## HfTaNbC3 (Imm2)
PET-OMAD-S (machine-learned potential) results
minimum optical phonon frequency ω_min at the Γ point (imaginary modes negative): 130.4 cm-1

## Ti2Pt2GeSi (R3m)
GGA-PBEsol results
minimum optical phonon frequency ω_min at the Γ point (imaginary modes negative): 89.83 cm-1

## SnSi2CGe2 (P3m1)
GGA-PBEsol results
minimum optical phonon frequency ω_min at the Γ point (imaginary modes negative): 63.54 cm-1

## Hf3S4 (C2/m)
PET-MAD-S 1.6 (machine-learned potential) results
minimum optical phonon frequency ω_min at the Γ point (imaginary modes negative): 71.52 cm-1

## Sn2GeS2Se4 (Cm)
PET-MAD-S 1.6+D3(BJ) (machine-learned potential) results
minimum optical phonon frequency ω_min at the Γ point (imaginary modes negative): 50.99 cm-1

## MgNiF4 (Cmmm)
MACE-MPA-0 (machine-learned potential) results
minimum optical phonon frequency ω_min at the Γ point (imaginary modes negative): 82.52 cm-1

## CoCu (P-3m1)
MACE-MPA-0 (machine-learned potential) results
minimum optical phonon frequency ω_min at the Γ point (imaginary modes negative): 83.67 cm-1

## WTiO4 (Pmma)
PET-MAD-S 1.6 (machine-learned potential) results
minimum optical phonon frequency ω_min at the Γ point (imaginary modes negative): -56.39 cm-1

## Al4GeO8 (C2/m)
SevenNet-0 (machine-learned potential) results
minimum optical phonon frequency ω_min at the Γ point (imaginary modes negative): 153.6 cm-1

## Ti2NbCN2 (Imm2)
MACE-MPA-0 (machine-learned potential) results
minimum optical phonon frequency ω_min at the Γ point (imaginary modes negative): 149.4 cm-1

## Ta6CN5 (Amm2)
MACE-MPA-0 (machine-learned potential) results
minimum optical phonon frequency ω_min at the Γ point (imaginary modes negative): 45.30 cm-1

## TiMoAl4 (P2/m)
EAM (force field) results
remark: doubtful: it relaxed to a cell whose proportions differ from the given one's by over 8%
minimum optical phonon frequency ω_min at the Γ point (imaginary modes negative): 51.62 cm-1

## NbSiC2 (R3m)
PET-OMAD-S (machine-learned potential) results
minimum optical phonon frequency ω_min at the Γ point (imaginary modes negative): 143.6 cm-1

## AgCu2Sn (Pmn21)
PET-OMAD-S (machine-learned potential) results
minimum optical phonon frequency ω_min at the Γ point (imaginary modes negative): 55.17 cm-1

## PtNiCu2 (Cm)
PET-OMat-S (machine-learned potential) results
minimum optical phonon frequency ω_min at the Γ point (imaginary modes negative): 102.9 cm-1

## Pb5S4Se (Immm)
PET-OMat-S (machine-learned potential) results
minimum optical phonon frequency ω_min at the Γ point (imaginary modes negative): 12.24 cm-1